At the rev-vdW-DF2 level, the reaction Mo((CH3)3CN)2Cl2* + Zn* → Mo((CH3)3CN)2Cl* + ZnCl* on Mo(110) precovered with 14.3 Zn per nm² (slab area 1.75 × 10⁻¹⁴ cm² per cell) (remark: this method missed its lab check on clean surfaces' barriers; the clean surface was searched harder than the layer) shows an energy of the transition state less that on the clean surface, both relative to the gas of 4.18 eV.